First-principles data

At the PBEsol level, Pt3Ag5 (R-3m, no. 166) shows a volume of 15.8 Å³ per atom.
At the r²SCAN level, CrCoPt6 (P4mm, no. 99) (-2% equibiaxial strain in (001)) shows a volume of 14.4 Å³ per atom.
According to vdW-DF-cx, CdCuMg2O4 (Pmm2, no. 25) (remark: doubtful) has a volume of 11.1 Å³ per atom.
At the rev-vdW-DF2 level, ZrSiTe4 (Cmc2_1, no. 36) (at a pressure of 1.5 GPa) shows a volume of 27.6 Å³ per atom.
According to LDA, NpTe (Fm-3m) has a volume of 27.4 Å³ per atom.
According to PBEsol, Ba2MnNiAs2N (P1, no. 1) (120° spiral spin structure) has a volume of 20.3 Å³ per atom.
At the r²SCAN level, CsBS2 (Immm, no. 71) shows a volume of 26.4 Å³ per atom.
At the r²SCAN level, Cu4CoSi2S7 (C2) (remark: not the ground state) shows a volume of 17.5 Å³ per atom.